Computed values

According to Slack's formula on r2SCAN's elastic constants, rhombohedral ordered Cs14Hg0.5Zn3.5P7 [#148] has a lattice thermal conductivity at 300 K from the Slack model of 0.1 W/(m K).

At the r2SCAN, at 300 K with vibrations level, tetragonal MgCo2O4 [#91] shows a r2SCAN volume at 300 K including vibrational effects of 9.75 Å^3/atom.

At the SCAN level, trigonal KBa2CrMo2O9 [#164] shows a heat of formation of -2.60 eV atom⁻¹.

At the r2SCAN+rVV10 level, orthorhombic NiSiSe [#29] shows a theoretical bandgap of 0.22 eV.

At the r2SCAN+U level, tetragonal W4Si3O16 [#81] shows a volume of 21.7 Å^3/atom.

At the HSE06 level, chalcopyrite CuBSe2 (remark: without LO-TO splitting) shows a highest phonon wavenumber at q = 0 (without LO–TO splitting) of 610 cm-1.

According to r2SCAN, trigonal Be2BAsSeS [#156] has a clamped-ion permittivity ε∞ computed with the r2SCAN functional of 6.72.

According to r2SCAN with the gap of HSE06, with independent particles, rhombohedral CaY4ReIr2AlH24 [#160] has a thin-film extinction coefficient (k) at λ = 193 nm of 1.31 and a n (film, λ = 193 nm) of 2.46.